Simulation summary

We ran PET-OMat-S (machine-learned potential) on TiVGe in P-62m and found that its bulk modulus K is 151 GPa.
When Zn$_{4}$N in Pm-3m is calculated with PET-OMAD-S (machine-learned potential), the bulk modulus K is 99 GPa.
When Ir$_{2}$B$_{3}$ in P6$_{3}$/mmc is calculated with HSE06, the bulk modulus K is 315 GPa.
When sudburyite (palladium monoantimonide) is calculated with r²SCAN, the bulk modulus K is 116 GPa.